Relaxed structures from a DFT study of Mg on Al's site at the As core of the 30° Shockley partial in AlAs (F-43m)

They can include metastable forms and reference structures, such as a clean host or a free molecule. Learned potentials proposed many of the starting structures, and made any amorphous part.

The defect in the dipole's cell (Al287As288Mg, charge -1), relaxed in r2SCAN:
576
Lattice="21.4726 -19.6914 0.9582 20.3661 19.6914 -0.876 0 0 16.0645" pbc="T T T"
As 12.512 9.415 -0.373
Al 14.848 10.228 -0.251
Al 28.776 10.256 -0.316
As 17.211 6.133 -0.203
As 24.191 6.135 -0.177
Al 19.537 6.947 -0.171
Al 26.503 6.952 -0.233
As 19.513 9.406 -0.187
As 26.472 9.41 -0.237
Al 21.834 10.222 -0.183
As 14.873 12.691 -0.227
Al 17.206 13.507 -0.153
Al 24.158 13.5 -0.18
Al 17.272 3.674 -0.132
Al 24.26 3.678 -0.12
As 21.84 12.68 -0.148
As 17.266 15.966 -0.064
As 24.203 15.954 -0.109
Al 22.087 0.403 0.028
Al 19.597 16.8 -0.041
Al 15.077 0.408 0.063
Al 26.904 -2.862 0.224
As 12.746 -0.427 0.179
Al 12.949 -2.881 0.283
As 29.342 -6.945 0.384
As 31.693 -3.594 0.37
Al 10.686 -6.143 0.468
Al 31.671 -6.078 0.474
As 10.641 -3.66 0.48
As 8.391 -6.989 0.59
Al 6.159 -2.92 0.665
As 6.388 -0.502 0.681
Al 34.049 -2.817 0.827
Al 4.107 0.384 0.899
As 41.236 -0.429 1.071
Al 38.955 0.413 1.134
As 34.216 -0.374 1.227
As 4.293 2.853 1.21
Al 6.646 3.693 1.297
As 6.661 6.163 1.358
Al 34.548 3.748 1.481
As 34.587 6.198 1.521
As 32.239 3.02 1.634
Al 9.006 6.943 1.555
Al 11.348 10.274 1.609
As 11.399 2.78 1.707
As 13.698 6.123 1.717
Al 29.955 7.006 1.652
As 29.939 9.45 1.668
Al 13.73 3.652 1.799
Al 27.723 3.681 1.827
As 20.709 6.133 1.842
As 27.663 6.141 1.768
Al 16.03 6.945 1.792
Al 23.026 6.947 1.831
As 16.02 9.409 1.767
As 22.993 9.402 1.821
Al 18.349 10.226 1.819
Al 25.308 10.217 1.78
As 25.297 12.668 1.816
As 30.08 -0.429 1.916
As 18.462 2.862 1.891
As 25.419 2.858 1.894
Al 20.777 3.677 1.902
As 18.365 12.688 1.855
Al 20.69 13.51 1.869
Al 23.07 16.811 1.92
As 16.323 -0.42 2.042
As 23.252 -0.421 2.047
Al 18.617 0.408 2.024
Al 25.558 0.402 2.008
As 20.745 15.971 1.95
As 18.758 -16.816 2.211
Al 21.077 -15.988 2.176
As 21.079 -3.692 2.189
Al 16.431 -2.876 2.195
Al 23.395 -2.875 2.187
As 21.145 -13.526 2.251
Al 16.53 -12.691 2.311
Al 23.47 -12.707 2.263
As 16.532 -10.234 2.339
As 23.492 -10.245 2.286
Al 18.846 -9.422 2.291
Al 25.819 -9.426 2.331
As 18.822 -6.964 2.276
As 25.81 -6.966 2.299
Al 14.18 -6.168 2.333
Al 21.139 -6.15 2.256
As 14.135 -3.712 2.27
As 28.097 -3.687 2.272
Al 30.42 -2.83 2.306
Al 11.65 0.362 2.281
Al 32.214 0.667 2.3
Al 11.894 -9.456 2.427
As 11.881 -7.012 2.421
Al 28.14 -6.145 2.369
As 30.499 -10.268 2.467
As 32.84 -6.939 2.513
Al 7.236 -6.193 2.622
Al 9.543 -2.983 2.618
Al 35.185 -6.155 2.729
As 7.228 -3.754 2.692
As 35.24 -3.695 2.817
Al 37.595 -2.886 2.913
As 2.879 -0.415 2.905
Mg 7.282 0.506 2.874
Al 0.581 0.412 2.991
As 37.814 -0.432 3.125
As 9.546 -0.6 3.205
Al 35.515 0.37 3.223
As 7.823 2.976 3.33
As 35.668 2.851 3.447
Al 33.428 7.018 3.54
Al 10.167 3.657 3.622
As 10.2 6.131 3.599
As 12.523 9.44 3.642
Al 31.146 3.827 3.674
As 31.103 6.261 3.66
Al 12.521 6.968 3.698
Al 28.773 10.229 3.695
As 14.968 2.862 3.833
As 28.89 2.861 3.823
As 17.219 6.142 3.813
As 24.188 6.13 3.838
Al 19.542 6.952 3.844
Al 26.499 6.95 3.781
As 19.515 9.408 3.829
As 26.466 9.403 3.778
Al 14.856 10.246 3.764
Al 21.835 10.222 3.833
As 14.875 12.71 3.791
Al 24.149 13.497 3.835
As 21.942 2.855 3.922
Al 17.285 3.688 3.881
Al 24.251 3.673 3.895
As 21.835 12.678 3.868
Al 17.21 13.518 3.866
As 24.172 15.948 3.913
As 26.692 -0.42 4.045
Al 22.071 0.399 4.038
Al 28.995 0.383 3.961
As 17.269 15.977 3.961
Al 19.605 16.81 3.976
As 19.762 -0.415 4.061
Al 15.248 0.42 4.066
As 22.237 -16.816 4.167
Al 17.604 -15.998 4.234
Al 24.579 -16.002 4.177
As 17.589 -3.688 4.216
As 24.576 -3.695 4.215
Al 19.899 -2.871 4.182
Al 26.898 -2.867 4.248
As 13.017 -0.457 4.158
As 17.672 -13.532 4.303
As 24.638 -13.533 4.262
Al 19.988 -12.709 4.267
Al 26.972 -12.713 4.331
As 20.005 -10.247 4.294
As 26.997 -10.242 4.348
Al 22.326 -9.43 4.292
As 15.339 -6.963 4.345
As 22.309 -6.97 4.27
Al 24.632 -6.152 4.294
Al 17.651 -6.146 4.281
Al 13.007 -2.919 4.299
As 13.052 -10.222 4.441
Al 15.367 -9.418 4.353
As 29.344 -6.945 4.401
As 31.704 -3.587 4.382
Al 29.333 -9.423 4.454
Al 10.745 -6.312 4.479
Al 31.674 -6.076 4.489
As 10.778 -3.908 4.479
As 8.402 -7.023 4.598
Al 6.1 -2.885 4.731
Al 34.082 -2.85 4.83
As 6.119 -0.459 4.92
Al 32.278 0.667 4.889
Al 3.924 0.422 4.999
As 41.255 -0.417 5.086
Al 38.946 0.409 5.162
As 4.257 2.88 5.231
As 34.413 -0.443 5.263
Al 6.617 3.725 5.292
As 6.65 6.183 5.413
Al 34.569 3.753 5.473
As 34.595 6.201 5.52
Al 9.003 6.947 5.574
Al 11.348 10.274 5.627
As 9.598 -0.617 5.74
As 11.442 2.827 5.681
As 32.28 2.998 5.652
As 13.711 6.144 5.728
Al 29.951 7.015 5.687
As 29.938 9.457 5.696
Al 13.758 3.681 5.804
Al 27.715 3.685 5.816
As 27.66 6.145 5.782
Al 23.027 6.947 5.847
Al 16.04 6.956 5.808
As 16.025 9.417 5.782
As 22.995 9.404 5.838
Al 18.352 10.229 5.836
Al 25.31 10.218 5.797
As 25.302 12.672 5.827
As 18.46 2.862 5.911
As 25.413 2.859 5.906
Al 20.777 3.677 5.922
As 20.709 6.133 5.86
As 18.368 12.688 5.87
Al 20.691 13.51 5.886
Al 23.063 16.807 5.944
As 30.273 -0.363 5.961
Al 25.529 0.402 6.031
As 20.743 15.968 5.971
As 16.318 -0.414 6.127
As 23.233 -0.425 6.06
Al 11.774 0.403 6.066
Al 18.617 0.409 6.075
As 18.754 -16.818 6.227
Al 21.077 -15.992 6.186
As 21.075 -3.694 6.199
Al 16.437 -2.871 6.229
Al 23.391 -2.877 6.202
As 21.146 -13.528 6.265
Al 16.535 -12.688 6.322
Al 23.474 -12.712 6.274
As 16.534 -10.233 6.347
As 23.496 -10.246 6.302
Al 18.847 -9.422 6.303
Al 25.823 -9.423 6.346
As 18.822 -6.964 6.286
As 25.819 -6.958 6.315
Al 21.137 -6.151 6.269
As 14.14 -3.707 6.324
As 28.122 -3.665 6.286
Al 30.45 -2.793 6.32
Al 14.18 -6.164 6.367
Al 28.15 -6.13 6.384
Al 9.567 -3.006 6.399
As 30.498 -10.265 6.49
Al 11.896 -9.453 6.483
As 11.883 -7.008 6.512
As 32.838 -6.938 6.532
Al 7.248 -6.21 6.622
As 7.262 -3.768 6.674
Al 7.489 0.401 6.726
Al 35.181 -6.154 6.755
As 35.227 -3.693 6.857
Al 37.58 -2.876 6.935
As 2.815 -0.422 7.001
Al 0.542 0.422 7.05
As 37.767 -0.416 7.163
Al 35.467 0.437 7.299
As 7.818 2.82 7.286
As 35.664 2.897 7.472
Al 10.181 3.588 7.621
As 10.181 6.077 7.611
Al 33.434 6.978 7.553
Al 31.121 3.753 7.665
As 31.114 6.201 7.665
Al 12.509 6.941 7.712
As 12.513 9.419 7.659
Al 28.779 10.249 7.715
As 28.852 2.881 7.83
As 17.213 6.135 7.831
Al 26.503 6.952 7.799
As 19.517 9.41 7.846
As 26.473 9.409 7.795
Al 14.849 10.23 7.78
Al 21.839 10.229 7.85
As 14.873 12.693 7.806
Al 24.168 13.513 7.85
Al 29.023 0.431 7.913
As 14.945 2.859 7.851
As 21.952 2.858 7.939
Al 17.274 3.676 7.901
Al 24.261 3.678 7.912
As 24.191 6.135 7.856
Al 19.539 6.95 7.862
As 21.849 12.69 7.884
Al 17.206 13.508 7.879
As 24.221 15.977 7.924
As 26.72 -0.413 8.034
As 17.264 15.966 7.969
Al 19.594 16.801 7.99
As 19.795 -0.421 8.08
Al 15.082 0.409 8.095
Al 22.09 0.403 8.061
As 22.226 -16.808 8.19
Al 24.565 -15.988 8.193
As 17.607 -3.699 8.233
As 24.58 -3.69 8.229
Al 19.912 -2.876 8.2
As 12.748 -0.425 8.205
Al 17.61 -15.987 8.253
As 17.672 -13.523 8.319
As 24.63 -13.523 8.289
Al 19.989 -12.705 8.281
As 20.004 -10.243 8.309
Al 22.326 -9.427 8.306
As 22.309 -6.966 8.285
Al 17.661 -6.155 8.297
Al 24.633 -6.149 8.308
Al 12.955 -2.88 8.316
Al 26.904 -2.862 8.257
Al 26.958 -12.691 8.361
As 26.992 -10.227 8.373
Al 15.374 -9.435 8.368
As 15.354 -6.98 8.358
As 29.341 -6.943 8.419
As 31.692 -3.593 8.403
As 13.069 -10.269 8.455
Al 29.33 -9.419 8.472
Al 10.691 -6.146 8.5
Al 31.671 -6.077 8.507
As 10.646 -3.659 8.507
As 8.397 -6.996 8.62
Al 6.183 -2.895 8.72
As 6.44 -0.429 8.823
Al 34.048 -2.817 8.859
Al 4.095 0.405 8.957
As 41.22 -0.428 9.108
Al 38.943 0.416 9.168
As 4.269 2.866 9.235
As 34.214 -0.373 9.257
Al 6.62 3.671 9.289
As 6.662 6.141 9.4
Al 34.548 3.748 9.514
As 34.588 6.197 9.553
Al 9.003 6.935 9.583
Al 11.346 10.268 9.642
As 11.396 2.789 9.726
As 32.239 3.02 9.667
As 13.694 6.12 9.748
Al 29.957 7.002 9.684
As 29.942 9.445 9.699
Al 13.737 3.653 9.829
As 27.663 6.14 9.8
Al 16.029 6.944 9.824
As 16.018 9.407 9.799
Al 25.308 10.214 9.811
As 25.296 12.667 9.847
As 30.079 -0.429 9.949
As 18.462 2.861 9.924
As 25.419 2.858 9.927
Al 20.778 3.676 9.934
Al 27.723 3.68 9.859
As 20.709 6.133 9.875
Al 23.026 6.946 9.863
As 22.993 9.402 9.853
Al 18.348 10.226 9.852
As 18.365 12.687 9.886
Al 20.69 13.51 9.9
Al 23.066 16.809 9.948
Al 25.559 0.402 10.041
As 20.743 15.97 9.981
As 16.322 -0.422 10.075
As 23.253 -0.421 10.081
Al 18.617 0.407 10.058
As 18.754 -16.814 10.244
Al 21.072 -15.984 10.207
As 21.08 -3.693 10.221
Al 16.436 -2.878 10.227
Al 23.396 -2.875 10.22
As 21.141 -13.524 10.284
Al 16.53 -12.691 10.343
Al 23.465 -12.704 10.294
As 23.49 -10.243 10.32
Al 18.846 -9.423 10.323
As 18.822 -6.965 10.308
As 25.809 -6.963 10.335
Al 21.139 -6.151 10.288
As 14.14 -3.715 10.3
As 28.096 -3.687 10.305
Al 30.42 -2.83 10.339
Al 11.658 0.387 10.289
Al 32.213 0.668 10.333
As 16.533 -10.235 10.371
Al 25.816 -9.422 10.369
Al 14.185 -6.172 10.365
Al 28.139 -6.145 10.403
As 30.496 -10.275 10.501
Al 11.896 -9.459 10.459
As 11.884 -7.013 10.453
As 32.838 -6.944 10.547
Al 9.538 -3.015 10.64
Al 7.239 -6.22 10.65
As 7.234 -3.777 10.723
Al 35.182 -6.158 10.762
As 35.237 -3.697 10.85
Al 37.591 -2.887 10.945
As 2.857 -0.415 10.934
Al 7.369 0.439 10.948
Al 0.559 0.417 11.024
As 37.805 -0.433 11.158
As 9.541 -0.61 11.262
Al 35.508 0.37 11.257
As 7.781 2.859 11.327
As 35.667 2.851 11.48
As 10.173 6.088 11.63
Al 33.428 7.018 11.573
Al 10.165 3.605 11.659
Al 31.146 3.827 11.707
As 31.104 6.261 11.693
Al 12.505 6.942 11.73
As 12.512 9.419 11.674
Al 28.776 10.219 11.726
As 17.216 6.139 11.845
Al 26.5 6.948 11.813
As 26.466 9.401 11.809
Al 14.847 10.234 11.796
As 14.87 12.7 11.823
As 14.964 2.858 11.865
As 28.89 2.861 11.856
Al 17.283 3.684 11.913
Al 24.251 3.672 11.927
As 24.188 6.129 11.87
Al 19.541 6.95 11.876
As 19.514 9.407 11.861
Al 21.835 10.222 11.866
As 21.836 12.679 11.9
Al 17.205 13.512 11.898
Al 24.151 13.496 11.868
As 24.172 15.953 11.942
Al 28.995 0.383 11.994
As 21.942 2.854 11.954
As 17.264 15.973 11.992
Al 19.599 16.807 12.007
As 19.761 -0.416 12.094
As 26.692 -0.42 12.078
Al 15.233 0.414 12.092
Al 22.071 0.399 12.071
As 22.23 -16.813 12.2
Al 24.567 -15.992 12.208
As 17.591 -3.689 12.249
As 24.576 -3.693 12.249
Al 19.9 -2.872 12.215
As 12.99 -0.462 12.18
Al 17.602 -15.997 12.268
As 17.67 -13.532 12.336
As 24.632 -13.529 12.296
Al 19.985 -12.708 12.3
As 20.003 -10.246 12.327
Al 22.324 -9.43 12.326
As 22.308 -6.969 12.303
Al 17.652 -6.147 12.313
Al 24.63 -6.149 12.327
Al 13.013 -2.926 12.328
Al 26.898 -2.867 12.281
Al 26.969 -12.722 12.364
As 26.997 -10.25 12.382
Al 15.368 -9.42 12.386
As 15.34 -6.964 12.378
As 29.343 -6.95 12.434
As 31.703 -3.59 12.415
As 13.053 -10.222 12.473
Al 29.331 -9.429 12.488
Al 10.746 -6.312 12.508
Al 31.673 -6.079 12.522
As 10.778 -3.901 12.512
As 8.407 -7.033 12.628
Al 6.106 -2.905 12.742
As 6.146 -0.434 12.844
Al 34.081 -2.852 12.864
Al 32.277 0.667 12.922
Al 3.911 0.434 13
As 41.241 -0.419 13.115
Al 38.936 0.409 13.194
As 34.411 -0.444 13.298
As 4.243 2.879 13.262
Al 6.606 3.676 13.34
As 6.655 6.143 13.429
Al 34.568 3.753 13.506
As 34.594 6.201 13.554
Al 9 6.929 13.612
As 11.436 2.816 13.722
As 32.28 2.998 13.686
Al 29.951 7.015 13.721
As 29.937 9.457 13.731
Al 11.344 10.265 13.66
As 9.583 -0.618 13.794
Al 13.757 3.675 13.838
Al 27.715 3.686 13.848
As 13.704 6.137 13.761
As 27.66 6.145 13.814
Al 16.035 6.952 13.84
As 16.02 9.412 13.814
Al 25.308 10.214 13.828
As 18.458 2.86 13.943
As 25.413 2.859 13.938
As 20.708 6.131 13.892
Al 23.026 6.945 13.879
As 22.993 9.401 13.869
Al 18.349 10.225 13.867
As 18.364 12.684 13.901
As 25.299 12.666 13.859
Al 20.688 13.506 13.918
As 30.272 -0.363 13.994
Al 20.776 3.675 13.954
As 20.738 15.965 14
Al 23.058 16.8 13.978
As 23.232 -0.424 14.092
Al 11.774 0.397 14.108
Al 18.61 0.407 14.104
Al 25.528 0.402 14.064
Al 21.076 -15.991 14.224
As 21.075 -3.694 14.232
Al 23.39 -2.876 14.235
As 16.308 -0.415 14.154
As 18.753 -16.818 14.26
As 21.143 -13.528 14.299
Al 23.47 -12.713 14.311
As 23.494 -10.247 14.335
Al 18.846 -9.421 14.337
As 18.821 -6.964 14.319
As 25.818 -6.958 14.346
Al 21.137 -6.151 14.302
As 28.121 -3.666 14.318
Al 16.436 -2.872 14.26
Al 16.534 -12.688 14.356
As 16.533 -10.233 14.381
Al 25.821 -9.422 14.376
Al 14.18 -6.166 14.399
Al 28.149 -6.131 14.416
As 14.139 -3.707 14.357
Al 9.56 -3.02 14.439
Al 30.45 -2.793 14.352
As 30.495 -10.28 14.521
Al 11.895 -9.451 14.514
As 11.881 -7.005 14.543
As 32.836 -6.946 14.564
Al 7.245 -6.223 14.645
As 7.257 -3.784 14.689
Al 35.179 -6.158 14.787
Al 7.46 0.392 14.752
As 35.227 -3.697 14.889
Al 37.579 -2.878 14.968
As 2.821 -0.428 15.004
Al 0.545 0.419 15.066
As 37.767 -0.418 15.198
Al 35.468 0.437 15.333
As 7.815 2.805 15.334
As 35.664 2.897 15.505
As 10.179 6.067 15.649
Al 33.433 6.98 15.586
Al 10.184 3.575 15.674
Al 31.12 3.754 15.698
As 31.113 6.203 15.699
Al 12.506 6.936 15.749
Al 29.022 0.432 15.946
As 14.942 2.857 15.886
As 28.852 2.881 15.863
As 21.951 2.858 15.971
As 19.792 -0.421 16.109
As 26.72 -0.413 16.066
As 22.231 -16.812 16.223
Al 24.572 -15.995 16.246
Al 19.91 -2.876 16.232
Al 17.611 -15.988 16.287
As 24.631 -13.529 16.32
Al 19.989 -12.706 16.316
As 20.004 -10.243 16.342
Al 22.326 -9.428 16.339
As 22.309 -6.966 16.317
Al 17.659 -6.154 16.329
Al 24.633 -6.149 16.34
As 17.604 -3.697 16.265
As 24.579 -3.69 16.261
As 17.672 -13.523 16.352
Al 26.961 -12.7 16.381
As 26.993 -10.234 16.395
Al 15.372 -9.433 16.401
As 15.351 -6.979 16.392
As 13.068 -10.267 16.487
Al 29.33 -9.422 16.502
